Calculated properties

Formula & Space group & measured & Theory & Remark & Computed band gap E$_{g}$ [eV] \\
\hline
triclinic C$_{11}$H$_{11}$CuNO$_{7}$ & P$\bar{1}$, No. 2 & - & HSE06 & - & 3.37 \\
hexagonal Pd$_{6}$Sn$_{2}$Si & P$\bar{6}$2m, No. 189 & - & HSE06 & - & 0.00 \\
monoclinic C$_{11}$H$_{9}$AgCl$_{4}$N$_{2}$O$_{2}$ & P2$_{1}$, No. 4 & - & HSE06 & - & 3.53 \\
cubic CrMnBeAl & F$\bar{4}$3m, No. 216 & - & r2SCAN & - & 0.00 \\
orthorhombic LiMgIn$_{2}$Br$_{5}$ & Cmc2$_{1}$, No. 36 & - & r2SCAN+rVV10 & - & 1.92 \\
rhombohedral Eu$_{2}$NH & R$\bar{3}$m, No. 166 & - & HSE06 & - & 0.48 \\
tetragonal Nb$_{4}$Ir$_{5}$Sb$_{5}$ & I$\bar{4}$, No. 82 & - & HSE06 & - & 1.30 \\
monoclinic RbLiWO$_{4}$ & Cc, No. 9 & - & HSE06 & - & 6.46 \\
monoclinic Li$_{3}$NdTb$_{2}$Se$_{6}$ & C2/m, No. 12 & - & r2SCAN & 4f levels left out & 1.85 \\
anilite (Cu$_{7}$S$_{4}$) & - & Cu1.75S (alloy, orthorhombic anilite, Pnma): optical gap = 2.02 eV (direct-gap extrapolation, thermally evaporated film, Tauc plot) & HSE06 & - & 0.00 \\
Li3Pm2TmSe6 & #12 & - & HSE06 & 4f levels left out & 2.25 \\
monoclinic CsNiNbO$_{2}$F$_{4}$ & C2, No. 5 & - & HSE06 & - & 4.54 \\
monoclinic CsH$_{4}$I$_{3}$ & C2/m, No. 12 & - & HSE06 & - & 2.40 \\
orthorhombic Mg$_{2}$ZnAs$_{2}$ & Ibam, No. 72 & - & r2SCAN & - & 0.25 \\
K3CuP2S7 & P21/c & - & HSE06 & - & 3.43 \\
orthorhombic cobalt(III) phosphate & Pna2$_{1}$, No. 33 & - & HSE06 & - & 3.07 \\
monoclinic Y$_{5}$BiP$_{6}$ & C2/m, No. 12 & - & HSE06 & - & 0.28 \\
monoclinic Cs$_{2}$Cu$_{3}$CoF$_{12}$ & C2/m, No. 12 & - & HSE06 & - & 0.12 \\
monoclinic CdZn$_{2}$PBr$_{3}$ & Pm, No. 6 & - & HSE06 & - & 2.62 \\
monoclinic NaMn(SO$_{4}$)$_{2}$ & C2/m, No. 12 & - & r2SCAN+U & - & 1.29 \\
orthorhombic Ca$_{3}$NbAs$_{3}$O & Pnma, No. 62 & - & HSE06 & - & 1.79 \\
monoclinic Na$_{5}$Hf$_{2}$F$_{13}$ & C2/m, No. 12 & - & GW (G0W0@r2SCAN) & - & 11.47 \\
Cs3SmSb2O6 & #164 & - & r2SCAN & 4f levels left out & 3.24 \\
orthorhombic Sr$_{2}$Rh$_{4}$Sb$_{3}$ & Cmce, No. 64 & - & r2SCAN & - & 0.00 \\